Calculated properties

When B7FFe3O13 (space group #161) is calculated with r²SCAN+U, the average Bader charge of Fe is 1.54 e, the average Bader charge of B is 2.44 e, the average Bader charge of O is -1.60 e and the average Bader charge of F is -0.83 e.